chalcopyrite magnesium silicon arsenide
functional: r²SCAN+rVV10
volume per atom: 23 A^3/atom

film of γ′-Cu$_3$Al(100) on monoclinic lanthanum vanadate (011)
functional: r²SCAN+rVV10 with HSE06 band edges
remark: this method failed a lab check: a barrier's change between two metals on one substrate
n-SBH: 1.38 eV
p-SBH: 3.73 eV

rock salt lead telluride [Fm-3m]
functional: an estimate of the branch point (r²SCAN+rVV10)
charge neutrality level above the VBM: 0.41 eV

orthorhombic Sr$_3$GeO(010)/scheelite calcium tungstate (001) stack
functional: r²SCAN+rVV10
work of separation: 0.838 J m-2
shortest nearest-neighbor distance across the interface: 2.23 Å
dipole potential step across the interface: -0.987 eV

lead aluminate [Ama2]
functional: an optimally tuned hybrid (PBE-based, with a spin-orbit correction)
calculated smallest vertical gap minus fundamental gap at the optimally tuned hybrid level: 0.00 eV

film of fcc rhodium(111) on cubic germanium(111)
functional: r²SCAN+rVV10 with HSE06 band edges
remark: this method failed a lab check: a barrier's change between two metals on one substrate
n-SBH: 0.733 eV
p-SBH: -0.0616 eV
measured: Rh on Ge: Schottky barrier for electrons 0.4 eV (300 K, n-type, highest reported value)

α-Pa(101)/fcc gold(111) stack
functional: r²SCAN+rVV10
work of separation: 3.34 J m-2
shortest nearest-neighbor distance across the interface: 2.94 Å
work function difference (Pa minus Au): -1.69 eV

Fm-3m ThSe(100) on Pbcn MgTe2O5(010)
functional: r²SCAN+rVV10
remark: this method failed a lab check: work of separation
work of separation: 3.46 J m-2

a-Al$_{0.9}$Pr$_{0.1}$O$_{1.5}$ on a gallium nitride substrate
functional: r2SCAN meta-GGA
remark: a learned potential made the glass
insulator density: 3.36 g/cm3
high-frequency dielectric constant of the insulator: 2.79

film of hexagonal tungsten mononitride (10-12) on tetragonal PZT 50/50 (110) [perovskite (100)]
functional: r²SCAN+rVV10 with HSE06 band edges
remark: this method failed a lab check: a barrier's change between two metals on one substrate
p-SBH: 2.86 eV

trigonal hafnium ditelluride (0001)/bcc tungsten(111) stack, fit 4
functional: r²SCAN+rVV10
work of separation: 1.48 J m-2
shortest nearest-neighbor distance across the interface: 2.67 Å
work function difference (HfTe$_2$ minus W): 0.574 eV

film of fcc rhodium(111) on orthorhombic barium carbonate (100)
functional: r²SCAN+rVV10 with HSE06 band edges
remark: this method failed a lab check: a barrier's change between two metals on one substrate
n-SBH: 3.27 eV
p-SBH: 2.99 eV